Formula & System & Method & Remark & Result \\
\hline
gaseous FeMe⁻ & quintet, anion of: methyliron & ωB97X-D3(BJ) & - & Fe-C internuclear distance 2.070 Å \\
adsorbed SiF4 on the Si0.5Ge0.5(100)-2×1 surface with singly H-terminated dimers (one H per dimer atom) & adsorbed without dissociation, 0.82/nm² & r2SCAN+rVV10 & one random arrangement of the alloy & surface preparation energy (distortion to the adsorption geometry) 0.00 eV; adsorbate contribution to the deformation energy 0.00 eV; interaction term of the adsorption energy, with adsorbate and surface in their deformed geometries -0.26 eV; Ec^nl contribution to E_ads -0.17 eV; ΔE_ZPE on adsorption 0.01 eV; largest harmonic wavenumber of the adsorbed species 1021 cm^-1 \\
amorphous SiO2 with 4.1 OH per nm² & HfCl4 adsorbed on a full inhibitor layer of (dimethylamino)trimethylsilane (bound by SiMe3(NMe2) + H* → SiC3H9* + C2H7N; 2.8 per nm²), less one molecule per cell,, 1.45 nm² cell & HSE06-D3(BJ)//r2SCAN+rVV10 & not checked against measurements; one patch of a glass that a learned potential made; the slab has a lower form & molecular adsorption energy (negative if bound) -0.96 eV \\
gaseous MoCp2Cl2 & - & ωB97M-V//PBE0-D3(BJ) & - & ground-state 2S+1 1 \\